{"formula": "Hf2TaS2Se4", "sg": "P3m1", "case": "+1.6% uniaxial strain along [0001], other dimensions held", "xc": "vdW-DF-C09", "N(E) within ~0.2 eV of EF [states/eV per atom]": 0.305}
{"formula": "In2HfZrF10", "sg": "Cm", "xc": "GGA-PBEsol", "crystal density [g cm⁻³]": 3.889, "average nearest-neighbor distance [Å]": 2.078, "lattice parameter a [Å]": 10.11, "lattice parameter b [Å]": 7.749, "c-axis length [Å]": 8.317, "interaxial angle β in the conventional cell [°]": 115.3}